At the phonons alone in PBEsol, with the spins held in order, at 300 K level, rhombohedral intermetallic Fe$_8$Co$_2$Ga [R3m, no. 160] shows a phonon-limited electrical resistivity at 300 K of 16.32 μΩ-cm and a mean free path of conduction electrons at 300 K limited by lattice vibrations alone of 16.5 nm.

At the phonons alone in r²SCAN, at 300 K level, hexagonal strontium cadmium silicide (Sr$_4$Cd$_3$Si$_5$) [P6$_3$/mmc, no. 194] (spin-orbit: if heavy) shows a phonon-limited electrical resistivity at 300 K of 161.09 μΩ-cm and an electron λ$_{mfp}$ (300 K, r2SCAN, any SOC correction applied) of 2.5 nm.

At the phonons alone in PBEsol, with the spins held in order, at 300 K level, tetragonal intermetallic MgCoZn [P$\bar{4}$m2, no. 115] shows a phonon-limited electrical resistivity at 300 K of 16.89 μΩ-cm and a mean free path of conduction electrons at 300 K limited by lattice vibrations alone of 14.5 nm.

According to phonons alone in r²SCAN, at 300 K, NdCdGa [P63mc] (spin-orbit: if heavy) has a phonon-limited electrical resistivity at 300 K of 33.41 μΩ-cm and an electron λ$_{mfp}$ (300 K, r2SCAN, any SOC correction applied) of 28.6 nm.

At the phonons alone in r²SCAN, at 300 K level, beta1-NiZn [P4/mmm, no. 123] (spin-orbit: if heavy) shows a phonon-limited electrical resistivity at 300 K of 3.73 μΩ-cm and an electron λ$_{mfp}$ (300 K, r2SCAN, any SOC correction applied) of 28.6 nm.

At the phonons alone in r²SCAN, at 300 K level, cubic zirconium mononitride (spin-orbit: if heavy) shows a phonon-limited electrical resistivity at 300 K of 14.45 μΩ-cm and an electron λ$_{mfp}$ (300 K, r2SCAN, any SOC correction applied) of 4.8 nm. Measurements on it find a resistivity of 21 μΩ cm (fcc).

According to the Boltzmann equation for a metal (on r²SCAN's electron-phonon coupling, with PBEsol's spin-orbit correction), Ta4NbGe3 [I4/mcm] (spin-orbit: if heavy) has a phonon-limited electrical resistivity at 300 K of 42.96 μΩ-cm, a ρ$_{ph}$(300 K) along the best-conducting direction (r2SCAN, SOC-corrected where applicable) of 40.25 μΩ-cm, a resistivity anisotropy ρ$_{max}$/ρ$_{min}$ (r2SCAN, with any spin-orbit correction) of 1.23, an electron λ$_{mfp}$ (300 K, r2SCAN, any SOC correction applied) of 4.5 nm, a τ$_{Drude}$ (300 K, r2SCAN, SOC-corrected where applicable) of 8.9 fs and a line resistivity at 8 nm linewidth and 300 K (square cross-section, r2SCAN with any spin-orbit coupling correction) of 55.5 μΩ-cm.

At the phonons alone in r²SCAN, at 300 K level, rhombohedral AsS$_3$Sc$_4$ [R$\bar{3}$m, no. 166] (spin-orbit: if heavy) shows a phonon-limited electrical resistivity at 300 K of 31.76 μΩ-cm and an electron λ$_{mfp}$ (300 K, r2SCAN, any SOC correction applied) of 4.6 nm.

According to phonons alone in r²SCAN, at 300 K, hexagonal scandium aluminum boride (Sc$_3$AlB$_4$) [P$\bar{6}$m2, no. 187] (spin-orbit: if heavy) has a phonon-limited electrical resistivity at 300 K of 23.27 μΩ-cm and an electron λ$_{mfp}$ (300 K, r2SCAN, any SOC correction applied) of 5.5 nm.

According to the Boltzmann equation for a metal (on r²SCAN's electron-phonon coupling, with PBEsol's spin-orbit correction), Hf2NbIn [Cmcm] (spin-orbit: if heavy) has a phonon-limited electrical resistivity at 300 K of 91.21 μΩ-cm, a ρ$_{ph}$(300 K) along the best-conducting direction (r2SCAN, SOC-corrected where applicable) of 81.45 μΩ-cm, a resistivity anisotropy ρ$_{max}$/ρ$_{min}$ (r2SCAN, with any spin-orbit correction) of 1.29, an electron λ$_{mfp}$ (300 K, r2SCAN, any SOC correction applied) of 2.3 nm, a τ$_{Drude}$ (300 K, r2SCAN, SOC-corrected where applicable) of 7.2 fs and a line resistivity at 8 nm linewidth and 300 K (square cross-section, r2SCAN with any spin-orbit coupling correction) of 96.2 μΩ-cm.

According to phonons alone in PBEsol, with the spins held in order, at 300 K, tetragonal As$_2$Ba$_2$MnO$_2$Zn$_2$ [I4/mmm, no. 139] has a phonon-limited electrical resistivity at 300 K of 64.43 μΩ-cm.

According to phonons alone in r²SCAN, at 300 K, Sc3Ni2Zn3 [Cmcm] (spin-orbit: if heavy) has a phonon-limited electrical resistivity at 300 K of 85.10 μΩ-cm and an electron λ$_{mfp}$ (300 K, r2SCAN, any SOC correction applied) of 2.1 nm.

According to phonons alone in PBEsol, with the spins held in order, at 300 K, Mn3Co4Ge [I4/mmm] has a phonon-limited electrical resistivity at 300 K of 45.11 μΩ-cm and a mean free path of conduction electrons at 300 K limited by lattice vibrations alone of 6.9 nm.

According to the Boltzmann equation for a metal (on r²SCAN's electron-phonon coupling, with PBEsol's spin-orbit correction), cubic intermetallic Mg$_3$TaIr$_4$ [Im$\bar{3}$m, no. 229] (spin-orbit: if heavy) has a phonon-limited electrical resistivity at 300 K of 7.02 μΩ-cm, a ρ$_{ph}$(300 K) along the best-conducting direction (r2SCAN, SOC-corrected where applicable) of 7.02 μΩ-cm, a resistivity anisotropy ρ$_{max}$/ρ$_{min}$ (r2SCAN, with any spin-orbit correction) of 1.00, an electron λ$_{mfp}$ (300 K, r2SCAN, any SOC correction applied) of 26.5 nm, a τ$_{Drude}$ (300 K, r2SCAN, SOC-corrected where applicable) of 29.3 fs and a line resistivity at 8 nm linewidth and 300 K (square cross-section, r2SCAN with any spin-orbit coupling correction) of 12.2 μΩ-cm.

According to phonons alone in PBEsol, with the spins held in order, at 300 K, rhombohedral intermetallic Fe$_4$Ni [R$\bar{3}$m, no. 166] has a phonon-limited electrical resistivity at 300 K of 7.43 μΩ-cm and a mean free path of conduction electrons at 300 K limited by lattice vibrations alone of 30.4 nm.

According to phonons alone in PBEsol, with the spins held in order, at 300 K, trigonal intermetallic Mn$_5$Co$_6$Ga [P$\bar{3}$m1, no. 164] has a phonon-limited electrical resistivity at 300 K of 124.89 μΩ-cm and a mean free path of conduction electrons at 300 K limited by lattice vibrations alone of 2.5 nm.

At the the Boltzmann equation for a metal (on r²SCAN's electron-phonon coupling, with PBEsol's spin-orbit correction) level, tetragonal intermetallic Hf$_2$W$_3$Re$_2$ [I4/mmm, no. 139] (spin-orbit: if heavy) shows a phonon-limited electrical resistivity at 300 K of 11.93 μΩ-cm, a ρ$_{ph}$(300 K) along the best-conducting direction (r2SCAN, SOC-corrected where applicable) of 9.26 μΩ-cm, a resistivity anisotropy ρ$_{max}$/ρ$_{min}$ (r2SCAN, with any spin-orbit correction) of 3.05, an electron λ$_{mfp}$ (300 K, r2SCAN, any SOC correction applied) of 15.0 nm, a τ$_{Drude}$ (300 K, r2SCAN, SOC-corrected where applicable) of 23.5 fs and a line resistivity at 8 nm linewidth and 300 K (square cross-section, r2SCAN with any spin-orbit coupling correction) of 22.4 μΩ-cm.

At the phonons alone in r²SCAN, at 300 K level, Y₂AsBr₂ [#166] (spin-orbit: if heavy) shows a phonon-limited electrical resistivity at 300 K of 34.98 μΩ-cm and an electron λ$_{mfp}$ (300 K, r2SCAN, any SOC correction applied) of 9.0 nm.

According to phonons alone in r²SCAN, at 300 K, hexagonal intermetallic ScZnIn [P$\bar{6}$2m, no. 189] (spin-orbit: if heavy) has a phonon-limited electrical resistivity at 300 K of 26.92 μΩ-cm and an electron λ$_{mfp}$ (300 K, r2SCAN, any SOC correction applied) of 20.6 nm.

At the the Boltzmann equation for a metal (on r²SCAN's electron-phonon coupling, with PBEsol's spin-orbit correction) level, trigonal titanium tantalum carbide (Ti$_3$Ta$_2$C$_4$) [P$\bar{3}$m1, no. 164] (spin-orbit: if heavy) shows a phonon-limited electrical resistivity at 300 K of 20.62 μΩ-cm, a ρ$_{ph}$(300 K) along the best-conducting direction (r2SCAN, SOC-corrected where applicable) of 19.95 μΩ-cm, a resistivity anisotropy ρ$_{max}$/ρ$_{min}$ (r2SCAN, with any spin-orbit correction) of 1.11, an electron λ$_{mfp}$ (300 K, r2SCAN, any SOC correction applied) of 11.2 nm, a τ$_{Drude}$ (300 K, r2SCAN, SOC-corrected where applicable) of 18.3 fs and a line resistivity at 8 nm linewidth and 300 K (square cross-section, r2SCAN with any spin-orbit coupling correction) of 44.2 μΩ-cm.

According to the Boltzmann equation for a metal (on r²SCAN's electron-phonon coupling, with PBEsol's spin-orbit correction), orthorhombic intermetallic Ca$_2$YAu$_3$ [Cmcm, no. 63] (spin-orbit: if heavy) has a phonon-limited electrical resistivity at 300 K of 25.36 μΩ-cm, a ρ$_{ph}$(300 K) along the best-conducting direction (r2SCAN, SOC-corrected where applicable) of 17.61 μΩ-cm, a resistivity anisotropy ρ$_{max}$/ρ$_{min}$ (r2SCAN, with any spin-orbit correction) of 1.87, an electron λ$_{mfp}$ (300 K, r2SCAN, any SOC correction applied) of 9.9 nm, a τ$_{Drude}$ (300 K, r2SCAN, SOC-corrected where applicable) of 16.7 fs and a line resistivity at 8 nm linewidth and 300 K (square cross-section, r2SCAN with any spin-orbit coupling correction) of 30.9 μΩ-cm.

According to phonons alone in PBEsol, with the spins held in order, at 300 K, MnNi6Zn [Fm-3m] has a phonon-limited electrical resistivity at 300 K of 8.57 μΩ-cm and a mean free path of conduction electrons at 300 K limited by lattice vibrations alone of 12.0 nm.

According to the Boltzmann equation for a metal (on r²SCAN's electron-phonon coupling, with PBEsol's spin-orbit correction), orthorhombic ditantalum silicide [Pnma, no. 62] (spin-orbit: if heavy) has a phonon-limited electrical resistivity at 300 K of 35.69 μΩ-cm, a ρ$_{ph}$(300 K) along the best-conducting direction (r2SCAN, SOC-corrected where applicable) of 27.75 μΩ-cm, a resistivity anisotropy ρ$_{max}$/ρ$_{min}$ (r2SCAN, with any spin-orbit correction) of 1.81, an electron λ$_{mfp}$ (300 K, r2SCAN, any SOC correction applied) of 7.8 nm, a τ$_{Drude}$ (300 K, r2SCAN, SOC-corrected where applicable) of 16.7 fs and a line resistivity at 8 nm linewidth and 300 K (square cross-section, r2SCAN with any spin-orbit coupling correction) of 48.6 μΩ-cm. As measured, Ta2Si (I4/mcm) has a resistivity of 124 μΩ cm (293 K).

According to the Boltzmann equation for a metal (on r²SCAN's electron-phonon coupling, with PBEsol's spin-orbit correction), Ta2W3Re2 [I4/mmm] (spin-orbit: if heavy) has a phonon-limited electrical resistivity at 300 K of 25.15 μΩ-cm, a ρ$_{ph}$(300 K) along the best-conducting direction (r2SCAN, SOC-corrected where applicable) of 21.82 μΩ-cm, a resistivity anisotropy ρ$_{max}$/ρ$_{min}$ (r2SCAN, with any spin-orbit correction) of 1.66, an electron λ$_{mfp}$ (300 K, r2SCAN, any SOC correction applied) of 10.4 nm, a τ$_{Drude}$ (300 K, r2SCAN, SOC-corrected where applicable) of 11.8 fs and a line resistivity at 8 nm linewidth and 300 K (square cross-section, r2SCAN with any spin-orbit coupling correction) of 45.0 μΩ-cm.